Calculated properties

Task: estimate the a learned potential, quasi-harmonic to first order, on a structure that the potential relaxed and DFT didn't result for Mg2Ni3Be [R-3m].
Answer: thermal expansion along c at 300 K by a learned potential 13.2 10⁻⁶/K

Q: What does DFT-r2SCAN give for Hg7Te6I2 [Imm2, #44]?
A: The energy of formation is -0.24 eV/atom.

Q: What does PBEsol, at 300 K with vibrations give for Ti3Nb2Si3C [P63/mcm, #193]?
A: The volume at 300 K with vibrations by PBEsol is 14.12 Å³ per atom.

Q: What does the learned potential PET-MAD, at its own relaxed structure and not DFT's give for PdTeSe [P213, #198]?
A: The volume in a learned potential, at its own relaxed structure is 22.96 Å³ per atom, the formation energy in a learned potential, at its own relaxed structures is -0.295 eV per atom and the energy above rivals in a learned potential, at its own relaxed structures is 46 meV per atom.